Simulation summary

trimagnesium dinitride(11-20) in #167, 8.1 Å film / LDA / electron affinity (EA) 2.2 eV
ScBN2(11-20) in #156, 9.1 Å film / HSE06 / electron affinity (EA) 1.2 eV
Hf3S2SeTe3 in #8, ultrathin sheet, 1 layer / HSE06+D3(BJ) (remark: doubtful) / electron affinity (EA) 4.6 eV
Al4AsSb3(11-20) in #156, 8.5 Å film / PBEsol / electron affinity (EA) 3.9 eV
RuWNb2O8(010) in #65, 3.4 Å film / HSE06 (remark: doubtful) / electron affinity (EA) 6.0 eV
CsAuS in Cmcm, (010) surface, 8.4 Å film / TM / electron affinity (EA) 2.2 eV
Cs2OsCl5Br in I4mm, (100) surface, 7.3 Å film / r2SCAN / electron affinity (EA) 5.0 eV
NbTl2CsTe4(001) in #121, 9.0 Å film / LDA / electron affinity (EA) 3.8 eV
InBP2(11-20) in #156, 7.2 Å film / r2SCAN / electron affinity (EA) 4.1 eV
stannous sulfide(110) in #87, 11.8 Å film / PBEsol / electron affinity (EA) 4.2 eV [experiment: SnS (Pnma): electron affinity 3.65 eV (single crystal, 300 K, XPS and IPES)]
WMoS3Se, sheet / PBEsol (remark: doubtful) / electron affinity (EA) 4.1 eV
AcFBrI in #160, ultrathin sheet, 3 layers / optB86b-vdW (remark: doubtful) / electron affinity (EA) 3.2 eV